triclinic ordered In0.75Al0.25P0.625As0.375 [P1, #1], neutral indium vacancy (VIn) (site 2 of 6), 32-atom cell, from the pure elements
functional: DFT-PBEsol
remark: doubtful
formation energy: 3.71 eV

Sc2Fe3Cu [P63/mmc]
functional: DFT-PBEsol
net magnetization: 0.67 μB/atom

rhombohedral SnCdRb2Cl6 [R-3, #148], calcium-for-rubidium substitution (CaRb), 1 in 8
functional: r2SCAN-L
remark: doubtful: it includes the strain energy of another functional's geometry
substitution energy E_sub: -0.11 eV

(110)-oriented tetragonal PdFe2Ti3 surface [P4/mmm, #123], 4.1 Å film
functional: PBEsol+DMFT
largest paramagnetic-state d-shell local moment at long times: 0.229 μ_B
largest equal-time local magnetic moment of any d shell: 1.788 μ_B
m*/m_band: 1.267

tetragonal PdSi3P4 [I-42m, #121], neutral phosphorus antisite on the silicon site (PSi) (site 1 of 2), 32-atom cell
functional: DFT (r2SCAN)
average outward displacement of the defect's nearest neighbors: -0.015 Å
greatest distance moved by any host atom: 0.035 Å

HfTiO4 [P-421m], N substituting for O (next to 2 Hf and 1 Ti), 1 in 16
functional: AM05
total spin magnetic moment of the cell: 1 μ_B
maximum spin magnetic moment on a single atom: 0.700 μ_B

orthorhombic Al2NiRu2Nb [Amm2, #38]
functional: DFT-PBEsol
N(E) within ~0.4 eV of E_F: 0.546 states/eV per atom

(110)-oriented tetragonal Ru2VMg surface [P4/mmm, #123], 8.4 Å film
functional: hybrid DFT (HSE06)
N(E) within ~0.2 eV of E_F: 0.493 states/eV per atom

tetragonal AlCu3Ca2Ge4 [P-4m2, #115], neutral oxygen interstitial defect (O_i), 30-atom cell, from the pure elements
functional: DFT (r2SCAN)
formation energy: -2.31 eV

(100)-oriented tetragonal TiSiO4 surface [P-42_1m, #113], 4.4 Å film
functional: TM
CBM depth below vacuum: 4.64 eV

monoclinic Cu2As2O7 [C2/c, #15]
functional: DFT (LDA)
remark: not the ground state
maximum spin magnetic moment on a single atom: 0.000 μ_B

trigonal NiPdCs2H6 [P-3m1, #164]
functional: HSEsol+SOC
calculated band gap: 0.62 eV

MgCu2O3 [Pmmn]
functional: hybrid DFT (HSE06)
N(E) within ~0.4 eV of E_F: 0.253 states/eV per atom

Rh2Te [P31m], neutral Te vacancy (site 1 of 2), 27-atom cell
functional: r2SCAN+SOC
N(E) within ~0.4 eV of E_F: 0.942 states/eV per atom

pyrochlore V2Y2O7, germanium-for-vanadium substitution (Ge_V), 1 in 8
functional: hybrid DFT (HSE06)
N(E) within ~0.4 eV of E_F: 0.000 states/eV per atom
total spin magnetic moment of the cell: 7 μ_B
maximum spin magnetic moment on a single atom: 0.887 μ_B

BaSnNb2O8 [P-1], neutral Nb vacancy, 36-atom cell, from the pure elements
functional: r2SCAN+D3(BJ)
remark: doubtful: it includes the strain energy of another functional's geometry
formation energy: 13.44 eV

monoclinic Zr3Hf3B3N2 [Cm, #8]
functional: DFT-PBEsol
average volume per atom: 14.1 A^3/atom

CdIrAl2 [Cmcm]
functional: PET-MAD-S 1.6 (machine-learned potential)
bulk modulus B: 103 GPa

cubic CoMg [Fd-3m, #227], neutral cobalt vacancy (VCo) (site 2 of 2), 24-atom cell
functional: DFT (r2SCAN)
average outward displacement of the defect's nearest neighbors: 0.009 Å
greatest distance moved by any host atom: 0.095 Å

(001)-oriented orthorhombic CoTeO3 surface [Pnma, #62], 7.9 Å film
functional: r2SCAN+rVV10
remark: not the ground state
net magnetization: 0.60 μB/atom

tetragonal PbSr3Te4 [P4/mmm, #123], neutral strontium antisite on the lead site (SrPb), 32-atom cell
functional: DFT (r2SCAN)
average outward displacement of the defect's nearest neighbors: 0.025 Å
greatest distance moved by any host atom: 0.025 Å

tetragonal Au4ZrSc5 [P4/mmm, #123]
functional: DFT-PBEsol
minimum optical phonon frequency ω_min at the Γ point (imaginary modes negative): 41.91 cm-1

rhombohedral NiRh4Si2 [R-3m, #166]
functional: DFT (r2SCAN)
a-axis lattice constant: 4.034 Å
lattice constant c: 19.74 Å
D_calc: 9.426 g/cm^3
average nearest-neighbour interatomic distance: 2.437 Å
separation of the closest pair of atoms: 2.409 Å

(010)-oriented monoclinic ordered ScPtGa1.5Al0.5 surface [Cm, #8], 6.3 Å film
functional: DFT (r2SCAN)
WF: 4.39 eV